DFT results

| compound | space group | case | functional | remark | result |
|---|---|---|---|---|---|
| cadmium dichloride | - | two-dimensional (2D) nanosheet | r2SCAN | - | valence band maximum below the vacuum level 8.35 eV |
| InGa3As2P2 | Pm | - | PET-OMAD-S (machine-learned potential) | - | volume 22.7 Å³/atom |
| vanadium molybdenum nitride VMoN2 | P-3m1 | - | MACE-MPA-0 (machine-learned potential) | - | volume 9.5 Å³/atom |
| Cd4TeSSe2 | P3m1 | 1 + 1 superlattice | MACE-MPA-0 (machine-learned potential) | - | heat of formation -0.58 eV/atom |
| ZrSnS3Te | P1 | 3 + 3 superlattice | r2SCAN | - | hole conductivity effective mass (directional harmonic mean) 3.701 m₀ |
| zirconium palladium platinum silicide Zr2PdPtSi4 | Pm | 1 + 1 superlattice | LAK | doubtful: it includes the strain energy of another functional's geometry | heat of formation -0.56 eV/atom |
| In2GaAlSb4 | Pm | - | PBE | - | ρ_calc 5.078 g/cm3; average nearest-neighbor distance 2.745 Å; unit-cell parameter a 7.478 Å; cell parameter along the b axis 4.538 Å; unit-cell parameter c 7.838 Å; lattice angle β of the conventional cell 90.00 ° |
| ruthenium platinum nickel silicide RuPtNi2Si4 | Pm | - | MACE-MPA-0 (machine-learned potential) | - | shear modulus (VRH average) 73.60 GPa; isotropic Young's modulus in the Voigt–Reuss–Hill (VRH) scheme 193.9 GPa; maximum zone-centre vibrational frequency of the computational cell 418.4 cm^-1; Hill-averaged Poisson ratio 0.318; polycrystalline longitudinal sound velocity 5.827 km/s; shear sound speed (polycrystalline) 3.012 km/s |
| V4Ga2PN | P-6m2 | 2 + 2 superlattice | PBE | - | volume 13.3 Å³/atom |
| NbPbSi2C2Sn2 | Pm | 1 + 1 superlattice | PBEsol | - | mean nearest-neighbour (NN) distance of lead for a coordination number of 8 3.198 Å; mean nearest-neighbour (NN) distance of niobium for a coordination number of 8 2.992 Å |
| Al2SbAs | P-4m2 | 1 + 1 superlattice | PBE+D3(BJ) | - | heat of formation -0.22 eV/atom |
| Ti-Fe-Sn compound TiFeSn | F-43m | - | r2SCAN | doubtful | density of states within about 0.4 eV of the Fermi energy 0.599 states/eV per atom; spin polarization near E_F -17.38 %; maximum spin magnetic moment on a single atom 2.350 Bohr magnetons |
| Mn-Pt-Ni compound Mn2Pt3Ni3 | Pmmm | - | PBEsol | - | volume 12.7 Å³/atom |
| InGaPAs | Pmm2 | 1 + 1 superlattice | PBEsol | - | θ_D from the mean sound velocity 309.4 K |
| Fe-Pt-Ni compound FePtNi2 | P2/m | - | PBE | - | heat of formation -0.10 eV/atom |
| Sn4TeSeS6 | C2 | 2 + 2 superlattice | r2SCAN | - | volume 31.0 Å³/atom |